{"formula": "In7P4As3", "sg": "R3m", "xc": "PET-OMAD-S (machine-learned potential)", "c44 [GPa]": 24.28, "Poisson's ratio from the Hill-averaged bulk and shear moduli": 0.297, "empirically estimated Vickers hardness [GPa]": 4.243, "longitudinal acoustic velocity (polycrystalline average) [km s⁻¹]": 4.353, "polycrystalline shear wave velocity [km s⁻¹]": 2.338, "Debye temperature ΘD from the average sound velocity [K]": 260.4}
{"formula": "Hf3N2O3", "sg": "Cmcm", "xc": "r2SCAN", "remark": "without LO-TO splitting", "top zone-centre optical mode [1/cm]": 733}
{"formula": "AsCdGeP", "sg": "I2_12_12_1, no. 24", "xc": "HISS", "mean atomic volume [A^3/atom]": 23.4}
{"formula": "BaS8Sn2Sr3", "sg": "C2, no. 5", "xc": "r2SCAN", "electron effective mass m* [m_e]": 0.48}
{"formula": "Au2AsPSe8", "sg": "C2", "xc": "PBEsol", "electron effective mass m* [m_e]": 0.54}
{"formula": "InAlGa2P4", "sg": "Pmm2", "xc": "r2SCAN", "average distance from Al to its 4 nearest neighbors [angstrom]": 2.373}
{"formula": "ISSb", "sg": "P3m1, no. 156", "xc": "LDA", "theoretical minimum direct energy gap [eV]": 1.522, "measured": "ISSb (phase not stated): smallest direct gap = 2.03 eV (thermoabsorption)"}
{"formula": "CuO3Se", "sg": "P2_1/m, no. 11", "xc": "MACE-MPA-0 (machine-learned potential)", "formation energy [eV atom⁻¹]": -0.63, "measured": "CuO3Se (phase not stated): formation enthalpy = -386.9 kJ/mol (single crystal, 298.15 K, solution calorimetry)"}
{"formula": "AlCa2Ir2Si", "sg": "P4mm, no. 99", "xc": "PET-MAD-S 1.6 (machine-learned potential)", "Voigt–Reuss–Hill shear modulus [GPa]": 46.54, "E_VRH [GPa]": 109.9, "c11 [GPa]": 157.9, "c12 [GPa]": 37.99, "c13 [GPa]": 28.88, "c33 [GPa]": 62.41}
{"formula": "Ge2PbSi", "sg": "Pmm2, no. 25", "xc": "PBEsol", "mean atomic volume [A^3/atom]": 26.0}
{"formula": "AgBr8CuGa2", "sg": "C2, no. 5", "case": "at 6 gigapascals", "xc": "r2SCAN", "theoretical minimum direct energy gap [eV]": 2.275}
{"formula": "Pb3SeTe2", "sg": "P-3m1, no. 164", "xc": "r2SCAN", "mean atomic volume [A^3/atom]": 33.0}
{"formula": "fcc Ru", "xc": "HSE06", "near-Fermi-level density of states (DOS, window half-width ≈ 0.4 eV) [states/eV per atom]": 0.823}
{"formula": "FIrS", "sg": "P3m1, no. 156", "case": "at 2 gigapascals", "xc": "HSE06+D3", "lowest optical phonon frequency at Γ (imaginary shown as negative) [1/cm]": 263.4}
{"formula": "TiNiGe", "sg": "Pnma", "xc": "r2SCAN", "lowest optical phonon frequency at Γ (imaginary shown as negative) [1/cm]": 110.1}
{"formula": "CdHg2Te4Zn", "sg": "I-4, no. 82", "xc": "r2SCAN+D3(BJ)-ATM", "mean atomic volume [A^3/atom]": 33.0}